Simulation summary

According to HSE06+D3, C5H8NO3PSe (P2_1/c) (remark: doubtful) has a hole effective mass mh* harmonically averaged over directions of 5.408 m₀.

According to r2SCAN+rVV10, CuNb2Ti (P4mm) has a theoretical bandgap energy of 0.00 eV.